First-principles data

Calculations on a single Ag adatom at an A step (with a square microfacet) of Rh(111) with transition-state theory on r2SCAN+rVV10 with PBEsol's prefactor (remark: this method missed its lab check on barriers; the slab's magnetism may be an artefact) yield a Γ_hop per path for step descent at 25 °C of 230000 s⁻¹, a Γ_hop per path for step descent at 100 °C of 5.3e+06 s⁻¹, a Γ_hop per path for step descent at 250 °C of 1.9e+08 s⁻¹ and a Γ_hop per path for step descent at 400 °C of 1.4e+09 s⁻¹.
With TASK on r2SCAN geometries, we obtain for In2O3 (Ia-3) with Bi on 1.56% of the In sites (4.8×10²⁰ cm⁻³) (periodic array of neutral dopants, site beside 6 O, at the undoped r2SCAN lattice, site symmetry -3, no spin-orbit coupling) (remark: not checked against measurements; another form is close in energy, and other methods may prefer it) an electron–dopant scattering potential (rms matrix element × cell volume) for states 0.54 Å⁻¹ apart and 0.99 eV from the band edge of 160 eV Å³.